## a-Al2O3/1L-MoS2 heterostructure, S atom (bonded to 1 S at 2.02 Å and 3 Mo at 2.39 to 2.40 Å; bonded to the added S; 1.4 Å into the monolayer MoS2 from the interface) at S on O's site (charge +2; 0.6 Å into the amorphous Al2O3 from the interface) in a stack
PBEsol ΔSCF on HSE06+D3(BJ) geometries results
remark: atoms' shifts narrowly missed their lab check; one small model of the interface; includes a wider rearrangement of the stack; atoms move off their sites
S 2p XPS shift relative to the mean line of pristine monolayer MoS2: 2.19 eV
initial-state part of the S 2p shift (relative to the mean line inside the monolayer MoS2 without the defect): 2.18 eV
final-state (screening) part of the S 2p shift (relative to the mean line inside the monolayer MoS2 without the defect): 0.01 eV